{"compound": "Sc3CrO6", "space_group": "R-3, No. 148", "method": "r²SCAN+U shifted to the HSE06 gap", "onset of direct absorption at 1 per μm [eV]": 5.03, "calculated onset above band gap [eV]": 0.24, "onset of direct absorption at 10 per μm [eV]": 6.48, "direct absorption at 589 nm [per μm]": 0.00, "efficiency of an ideal solar cell 0.5 μm thick by direct absorption [%]": 0.0}
{"compound": "C14H15N3OS2", "space_group": "P-1, No. 2", "method": "r²SCAN+rVV10", "hole mass (at 5° from b) [m_e]": 10, "hole mass (at 5° from the normal to the bc plane) [m_e]": 26}
{"compound": "K2FeF5·H2O", "space_group": "C2/c, No. 15", "method": "r²SCAN+U", "energy of formation [eV/atom]": -2.42}
{"compound": "Co4AgGa5", "space_group": "P4/mmm, No. 123", "method": "r2SCAN meta-GGA", "largest spin moment within a sphere [μB]": 0.85}
{"compound": "CaMgPtGa", "space_group": "Amm2, No. 38", "method": "r2SCAN meta-GGA", "calculated band gap [eV]": 0.00}
{"compound": "Fe2Co3", "space_group": "I4/mmm, No. 139", "method": "r2SCAN meta-GGA", "net moment [μB/atom]": 2.27}
{"compound": "Rb2ThBr5Cl", "space_group": "I4mm, No. 107", "method": "r²SCAN+rVV10", "nearest neighbours (Th–Cl) [Å]": 2.66, "nearest neighbours (Th–Br) [Å]": 2.82, "nearest neighbours (Rb–Br) [Å]": 3.81}
{"compound": "Rb2PbU3O12", "space_group": "R-3m, No. 166", "method": "r2SCAN meta-GGA", "field gradient Vzz (U) [×10²¹ V/m²]": 24.1, "field gradient's asymmetry (U)": 0.78}
{"compound": "Sr2Ti6O13", "space_group": "C2/m, No. 12", "method": "r²SCAN+U", "elastic constant (C11) [GPa]": 155, "elastic constant (C12) [GPa]": 93.8, "elastic constant (C13) [GPa]": 86.1, "elastic constant (C22) [GPa]": 320, "elastic constant (C23) [GPa]": 88.1, "elastic constant (C33) [GPa]": 268}
{"compound": "KNiUS3", "space_group": "Cmcm", "method": "r2SCAN meta-GGA", "energy of formation [eV/atom]": -1.48}
{"compound": "K4NaF6", "space_group": "R-3c, No. 167", "method": "r2SCAN meta-GGA", "volume [Å³/atom]": 16.9}
{"compound": "Cu2GeTe2S", "space_group": "Imm2", "method": "r2SCAN meta-GGA", "band centre from the Fermi level (filled shells, Te 5s) [eV]": -11.72, "electrons per atom (filled shells, Te 5p)": 4.5, "band centre from the Fermi level (filled shells, Te 5p) [eV]": -3.22, "electrons per atom (filled shells, S 3p)": 4.6, "band centre from the Fermi level (filled shells, S 3p) [eV]": -4.51}